compound; space group; system; functional; remark; result
CuInSiTe₄; I4̄; temperature: 300; Boltzmann equation in PET-MAD, on a structure that the potential relaxed and DFT didn't; -; "directionally averaged lattice contribution to the thermal conductivity at 300 K (MLFF + BTE) 4.70 W/mK; largest eigenvalue of the κ_l tensor at 300 K (MLIP + BTE) 6.04 W/mK; MLIP-BTE phonon thermal conductivity at 300 K, minimised over all directions 4.02 W/mK; κ_L,max/κ_L,min at 300 K (MLIP, BTE) 1.50; mean phonon thermal conductivity κ_ph at 300 K for isotopically pure material (Boltzmann transport, machine-learned force field) 4.77 W/mK; average phonon linewidth as a percentage of frequency at 300 K from a BTE calculation with a machine learning potential (MLP) 1.14 %"
defect chalcopyrite zinc aluminum telluride; -; -; r²SCAN; -; total magnetic moment per atom 0.00 Bohr magnetons per atom
BaCo₂Si₂; I4/mmm; -; r²SCAN; -; E_form -0.39 eV/atom
chalcopyrite silver gallium selenide; I4̄2d; -; Meep, on r2SCAN+rVV10 with the gap of HSE06; -; "wire-grid PER at 193 nm 32.5 dB; WGP transmission T (λ = 193 nm) 26 %"
GeTe₄Ti; Cmc2₁; -; strained cells' stresses (r2SCAN+rVV10); -; P-wave modulus (AMSET input) 57 GPa
chalcopyrite copper gallium diselenide; -; -; r²SCAN; -; "shear modulus of elasticity 32 GPa; elastic modulus (E) 84 GPa"
LuO₂SY; P3m1; temperature: 300; Boltzmann equation in PET-MAD, on a structure that the potential relaxed and DFT didn't; -; "off-diagonal share of the lattice thermal conductivity at 300 K in an MLIP-based BTE calculation 0.73 %; Γ_4ph/Γ_total of heat-carrying modes (300 K, BTE, ML potential) 4.0 %; phonon mean free path at 50% cumulative lattice thermal conductivity at 300 K (BTE, machine-learning potential) 50.2 nm; κ_L along a at 300 K (MLIP, BTE) 13.81 W/mK; lattice thermal conductivity κ_b at 300 K from BTE calculations with an ML potential 13.81 W/mK; c-axis lattice thermal conductivity at 300 K from the Boltzmann transport equation with a machine-learned potential 9.23 W/mK"
Au(NO₂)(NO₃)₄ (nitronium tetranitratoaurate); P2₁/c; (111)-oriented surface; r²SCAN; -; surface energy σ 0.14 J m-2
In₅Te₆; C2/m; -; r2SCAN+rVV10; -; E_form -0.41 eV/atom
rhombohedral Al₈Mn₅; -; -; r2SCAN, with independent particles; -; "imaginary part of the film's refractive index at 193 nm 2.61; refractive index n of the film at 193 nm 1.03; film thickness required to reach an optical density of 3 at 193 nm 43 nm"
ludwigite-type BCu₂GaO₅; -; -; r2SCAN+U; -; "shear modulus of elasticity 67 GPa; elastic modulus (E) 177 GPa"
Ba₄O₁₀Zr₃; I4/mmm; -; Boltzmann equation in r2SCAN; -; "fraction of the phonon thermal conductivity carried by interband tunneling at 300 K (r2SCAN BTE) 18.35 %; lattice thermal conductivity anisotropy ratio κ_max/κ_min at 300 K (BTE, r2SCAN) 1.70; 300 K lattice thermal conductivity (LTC) in the lowest-κ direction from r2SCAN Boltzmann transport calculations 2.08 W/mK; mean relative phonon linewidth at 300 K (BTE, r2SCAN) 4.94 %; r2SCAN direction-averaged lattice thermal conductivity κ_L at 300 K 3.05 W/mK"
Pt₂S₃ (platinum sesquisulfide); R3̄m; -; r2SCAN+D4; -; "shear modulus of elasticity 37 GPa; elastic modulus (E) 90 GPa"
Ca4Y2Al7Cr2SiO24; P1; -; r2SCAN+U; -; bulk elastic modulus 164 GPa
Ti2Zn2Al; Cmmm; -; r²SCAN; the magnetic order is undecided; "highest magnetic moment on any atom 0.68 μ_B; saturation magnetisation μ_0M_s 0.26 T; magnitude of the spin polarisation P at the Fermi energy 2 %; ferromagnetic stabilization energy relative to the lowest competing magnetic order 0.0 meV per magnetic atom"
Al₂S₆Zn₃; R3; -; r2SCAN+rVV10 with the gap of HSE06, with independent particles; -; "largest principal refractive index in the long-wavelength limit 2.24; Wemple–DiDomenico oscillator energy 7.4 eV"
CaZn2P2; P-3m1; -; derived from AMSET without the carriers' screening of phonons (r2SCAN's bands fitted to HSE06's, with spin-orbit coupling), and from the phonons' Boltzmann equation (r2SCAN+rVV10); -; maximum n-type thermoelectric figure of merit at 600 K (κ_L scaled from 300 K) 0.379
pseudobrookite ferric titanate; -; -; r2SCAN+U; -; "Λ_50 (r2SCAN+U phonon BTE, 300 K) 87.1 nm; four-phonon contribution to the total scattering rate of heat-carrying phonons at 300 K (BTE, r2SCAN+U) 7.9 %; normalised phonon thermal conductivity κ_ph/κ_ph,bulk at grain size d = 50 nm and T = 300 K (r2SCAN+U) 48.6 %"
Sc2GeTe; R-3m; temperature: 300, mass of: Te, mass: 54.0; Boltzmann equation in r2SCAN, with Te's mass set to 54; -; "average frequency-normalised phonon broadening at 300 K from Boltzmann transport in r2SCAN with a modified mass for one element 0.59 %; wave-like tunneling fraction of the lattice thermal conductivity at 300 K from the Boltzmann transport equation in r2SCAN with the mass of one element altered 0.83 %; Γ_4ph/Γ_total of heat-carrying phonons at 300 K (r2SCAN, BTE, mass of one element changed) 12.5 %; phonon MFP at 50% κ_L accumulation at 300 K from the r2SCAN BTE with the atomic mass of one element modified 26.7 nm"
HScSi(130) slab; Cmcm; -; r²SCAN; -; surface energy σ 0.94 J m-2
IrAl3; P63/mmc; -; GGA-PBEsol; -; "shear modulus of elasticity 52 GPa; elastic modulus (E) 140 GPa"
cubic lead zirconate; -; -; PBE0; -; calculated energy band gap 4.15 eV
Lu₂O₅Zr(201̄) slab; C2/m; -; r²SCAN; -; surface energy σ 0.72 J m-2
Ag₃Pd; I4/mmm; -; r²SCAN; -; "mass per unit volume 10.74 g/cc; energy relative to competing phases -1 meV atom⁻¹; energy of cohesion 3.24 eV/atom; density of states at the Fermi energy 0.27 per eV per atom"
Ba₂NiO₆U; Fm3̄m; gap: own, wavelength: 193, period: 100, width: 30, height: 150; r2SCAN+U, with independent particles; -; "refractive index n of the film at 193 nm 2.05; imaginary part of the film's refractive index at 193 nm 0.57"
AuHfNi; P6̄m2; -; r²SCAN; -; "mass per unit volume 14.60 g/cc; energy relative to competing phases 239 meV atom⁻¹; energy of cohesion 5.14 eV/atom; density of states at the Fermi energy 0.78 per eV per atom"
Cu2CdSiTeSe3; Cm; -; ensemble Monte Carlo (on r2SCAN's valleys corrected by HSE06); -; "percentage fall in electron velocity from its maximum on doubling the field 15 %; electron peak velocity v_peak 1.40 10⁷ cm/s; electric field to reach 90% of the maximum electron drift velocity 11 kV/cm; MC-simulated electron mobility μ_n along the applied field 1500 cm²/Vs; average energy per electron in an electric field of 100 kV/cm 0.756 eV; electron ⟨v⟩ over the first 50 nm travelled at F = 100 kV/cm 3.35 10⁷ cm/s"
GeNb₅; Cmmm; -; r2SCAN with the coupling to phonons; -; linear specific heat coefficient γ_el (r2SCAN, incl. any SOC correction) 15.12 mJ/(mol K²)
Bi₂MgSn; I4̄2d; -; r2SCAN+rVV10; -; total magnetic moment per atom 0.00 Bohr magnetons per atom
Sc4TeS2; Cmcm; (023) surface; r2SCAN+rVV10; -; workfunction 3.17 eV
Cr₂F₅ (chromium(II,III) fluoride); C2/c; (101)-oriented surface; r2SCAN+rVV10; -; surface energy σ 0.83 J m-2
Sr7Mn7O20; P2/m; -; r2SCAN+U; -; calculated energy band gap 0.87 eV